Zr5Pb3Sn [#193], (10-12) facet; r²SCAN; surface energy 1.35 J/m²
Li4As2O7 [#2]; r²SCAN; depth of the self-trapped hole's level 2.72 eV; hole self-trapping energy 1.026 eV
NbFeB [#189], (21-31) facet; r²SCAN; surface energy 3.32 J/m²
Cs4TlBr6 [#128]; HSE06; theoretical least direct gap 0.55 eV
L12 TaIr3 [Pm-3m], (211) surface; r²SCAN; surface energy 3.44 J/m²
La16Al13 [P-62m]; r²SCAN; bulk modulus 44 GPa
KNa3Ga4Te6 [#12]; r2SCAN+rVV10; theoretical band gap 1.48 eV
K3V3O8 [#164], (0001) facet; r2SCAN+U; adsorption energy of H2O on a metal or metalloid ion -0.90 eV; adsorption energy of CO on a metal or metalloid ion -0.17 eV; adsorption energy of CO on a metal or metalloid ion less that of H2O 0.73 eV
RuIn32As7P24 [P1], (1-10) surface; r2SCAN+rVV10; surface energy 0.75 J/m²
Y11Al20RuO48 [#22]; r²SCAN; bulk modulus 185 GPa
NaHf4N5 [Immm], (105) surface; r²SCAN; work function 2.05 eV
Y5Ta2O12 [#12]; r²SCAN; density 6.51 g/cm³; energy above competing phases 37 meV/atom; cohesive energy 7.35 eV/atom; states at Fermi level 0.06 per eV per atom